At the PBEsol level, half-Heusler NbCoGe(110) (10.0-Å-thick slab) shows an ionization potential of 4.29 eV.
According to LDA, Hf2Rh [Fd-3m] has a density of states within about 0.4 eV of the Fermi energy of 0.939 states/eV per atom.
According to vdW-DF, a 2D form of SrInBF6 [P1, #1] (2L) (remark: doubtful) has an electron affinity (EA) of 5.26 eV.
According to r2SCAN, GaAl2P2Sb(010) [Cm, #8] (10.0-Å-thick slab) has a calculated band gap of 1.18 eV.